Simulation summary

When Ca<sub>2</sub>FeO<sub>3</sub>Br in P4/nmm is calculated with r²SCAN+U+rVV10, the m<sub>h</sub> (∥ ab) is 0.95 m0.
We ran r²SCAN+rVV10 on Rb3Er3PuS8 in R-3m and found that its enthalpy of formation is -2.10 eV per atom.
When Ba<sub>6</sub>RhPtAu in P-31c is calculated with r2SCAN, the 11 component of the elastic stiffness tensor in Voigt notation is 34.4 GPa, the 12 component of the elastic stiffness tensor in Voigt notation is 15.9 GPa, the 13 component of the elastic stiffness tensor in Voigt notation is 12.9 GPa, the 33 component of the elastic stiffness tensor in Voigt notation is 31.0 GPa, the 44 component of the elastic stiffness tensor in Voigt notation is 8.8 GPa and the 15 component of the elastic stiffness tensor in Voigt notation is 1.0 GPa.
We ran r²SCAN+rVV10 on Ag<sub>3</sub>Te<sub>2</sub> in P-42<sub>1</sub>m and found that its imaginary part of the dielectric constant due to interband transitions at 0.5 eV is 15, its imaginary part of the dielectric constant due to interband transitions at 0.75 eV is 21, its imaginary part of the dielectric constant due to interband transitions at 1 eV is 13, its imaginary part of the dielectric constant due to interband transitions at 1.25 eV is 10, its imaginary part of the dielectric constant due to interband transitions at 1.5 eV is 6.4 and its imaginary part of the dielectric constant due to interband transitions at 2 eV is 3.1.
When ordered Ba<sub>0.5</sub>Sr<sub>0.5</sub>ZnGe in P-3m1 is calculated with r2SCAN, the ε′(633 nm) is 4.1 and the absorptive part ε<sub>2</sub> of the complex permittivity for 633 nm light is 20.
We ran r2SCAN on CsRh(SeO<sub>4</sub>)<sub>2</sub> in P-3 and found that its zz component of the Cs electric-field-gradient tensor in its principal axis system is 5.67 ×10²¹ V/m², its electric field gradient asymmetry η at the cesium nucleus is 0.00, its unsigned quadrupole coupling constant (QCC) of Cs is 0.471 MHz, its position of the highest-frequency peak in the cesium NQR spectrum is 0.101 MHz, its zz component of the Rh electric-field-gradient tensor in its principal axis system is -3.24 ×10²¹ V/m² and its electric field gradient asymmetry η at the rhodium nucleus is 0.00.
We ran r2SCAN on Pd<sub>6</sub>Zn<sub>2</sub>P in P-62m and found that its Fermi-level DOS projected onto Pd 4d orbitals (per eV per Pd atom) is 0.28, its Fermi-level DOS projected onto Zn 3d orbitals (per eV per Zn atom) is 0.010 and its Fermi-level DOS projected onto P 3p orbitals (per eV per P atom) is 0.50.
When CaLa<sub>2</sub>Pd<sub>9</sub> in P4/mmm is calculated with r2SCAN, the average Ca Bader charge is 1.34 e, the average La Bader charge is 1.47 e and the average Pd Bader charge is -0.48 e.
We ran r²SCAN+rVV10 on AgCoTe<sub>4</sub> in C2/m and found that its density of states at the Fermi level with spin-orbit coupling is 0.32 per eV per atom.
We ran r²SCAN+rVV10 on Rb<sub>2</sub>AgCrSe<sub>4</sub> in Fddd and found that its Fermi-level density of states is 0.43 per eV per atom.
When Ca2RhTiO6 in No. 14 is calculated with HSE06, the largest absolute integrated magnetization in any Rh atomic sphere is 0.55 μ_B.
When YZrIn<sub>2</sub> in Pmmm is calculated with r2SCAN, the average Y Bader charge is 1.30 e, the average Zr Bader charge is 0.87 e and the average In Bader charge is -1.08 e.
We ran r2SCAN on ScHf<sub>6</sub>N in C2/c and found that its plasma frequency ω<sub>p</sub> is 2.06 eV, its √⟨v_F²⟩ is 2.18 ×10⁵ m/s, its product of resistivity and mean free path is 27.8 ×10⁻¹⁶ Ω m², its smallest principal plasma frequency is 1.64 eV, its largest principal value of ω<sub>p</sub> is 2.53 eV and its electrical resistivity times electron mean free path (ρ·λ) for transport along the best axis is 20.5 ×10⁻¹⁶ Ω m².
We ran r²SCAN+rVV10 on La3Sb2P in Fddd and found that its minimum La–P interatomic distance is 3.07 angstrom and its minimum La–Sb interatomic distance is 3.19 angstrom.
We ran r2SCAN on K2BiHgO4 in C2 and found that its enthalpy of formation is -1.13 eV per atom.
When Ba<sub>3</sub>Pb(BO<sub>3</sub>)<sub>3</sub> in R-3 is calculated with r2SCAN, the boron 2p occupation number per atom is 1.1, the centroid of the occupied B 2p PDOS (E<sub>VBM</sub> = 0) is -4.28 eV, the oxygen 2p occupation number per atom is 5.1 and the centroid of the occupied O 2p PDOS (E<sub>VBM</sub> = 0) is -2.73 eV.
When NaH2SI in Pmma is calculated with r²SCAN+rVV10, the average Na Bader charge is 0.87 e, the average H Bader charge is 0.05 e, the average S Bader charge is -0.18 e and the average I Bader charge is -0.79 e.
We ran r2SCAN on Ca2AlNbO6 in C2/m and found that its minimum Al–O interatomic distance is 1.90 angstrom, its minimum Nb–O interatomic distance is 1.98 angstrom and its minimum Ca–O interatomic distance is 2.34 angstrom.
When Ca2RuGa in R3m is calculated with r²SCAN+rVV10, the resistivity × MFP, worst axis is 25.3 ×10⁻¹⁶ Ω m² and the spin polarization of the current is -6 %.
When Y3AuO in Cmcm is calculated with r2SCAN, the imaginary part of the dielectric constant due to interband transitions at 3 eV is 5.7 and the imaginary part of the dielectric constant due to interband transitions at 5 eV is 5.3.
We ran r2SCAN on Co5SiB2 in I4/mcm and found that its modulus of rigidity is 102 GPa, its Young's modulus E is 270 GPa, its Poisson ratio is 0.32, its ρ<sub>calc</sub> is 7.74 g/cm^3, its B is 245 GPa and its universal anisotropy factor A<sub>U</sub> is 0.56.
When RaCrP<sub>2</sub>O<sub>7</sub> in P-1 is calculated with r²SCAN+U, the average Bader volume of Ra is 27.3 Å³, the average Bader volume of Cr is 11.9 Å³, the average Bader volume of P is 2.8 Å³ and the average Bader volume of O is 15.3 Å³.
When RbBiMnCl6 in P-31c is calculated with r²SCAN+U+rVV10, the rubidium 4p occupation number per atom is 6.0, the centroid of the occupied Rb 4p PDOS (E<sub>VBM</sub> = 0) is -8.95 eV, the bismuth 6s occupation number per atom is 2.0, the centroid of the occupied Bi 6s PDOS (E<sub>VBM</sub> = 0) is -8.95 eV, the bismuth 6p occupation number per atom is 1.8 and the manganese 3d occupation number per atom is 5.2.
When Zr<sub>4</sub>Zn<sub>3</sub> in P6/mmm is calculated with r2SCAN, the smallest zinc–zinc separation d<sub>min</sub> is 2.65 angstrom and the smallest zirconium–zirconium separation d<sub>min</sub> is 2.66 angstrom.